DFT results

crystal	case	functional	remark	result
(101) face of alpha-cristobalite SiO2 carrying 4.9 hydroxyls per square nanometre as single silanols	surface O atom (bonded to Si, and to Al of the adsorbate; 0.3 Å below the adsorbate-free surface's top heavy atom) beside the adsorbed product of the step O-AlMe2* + N2H4 → O-AlMe(NHNH2)* + CH4 (earlier: AlMe3 monomer binds at O-H and loses Me as CH4), surface concentration Γ = 0.61 nm⁻²	r²SCAN ΔSCF on r²SCAN+rVV10 geometries	its lab check passed, but had no case like this; the product may have lower forms	O 1s BE (vs. E_vac of the adsorbate-free surface, one-point calibration to experiment) 536.84 eV; XPS chemical shift of O 1s from the substrate component -1.13 eV; O 1s initial-state shift vs. the substrate line -1.03 eV; screening component of the substrate-referenced oxygen 1s binding-energy shift -0.10 eV
fluorinated monoclinic HfO2(-111) with 18.3 × 10¹⁴ F atoms/cm²	one impact of a neutral 5 eV F atom, impinging along the normal, aimed 0.1 Å from the highest Hf, with the line 0.54 Å from an F atom 1.8 Å over the top and 0.10 Å from an Hf atom in the top level, surface at 0 K, depths below the host's highest atom (above it negative)	r²SCAN molecular dynamics	one trajectory, not a mean	depth z of the projectile 1.3 fs into the simulation -4.54 Å; depth z of the projectile 10.1 fs into the simulation -3.91 Å; depth z of the projectile 19 fs into the simulation -3.28 Å; depth z of the projectile 23.7 fs into the simulation -3.03 Å; depth z of the projectile 35.1 fs into the simulation -2.80 Å; depth z of the projectile 54.6 fs into the simulation -2.55 Å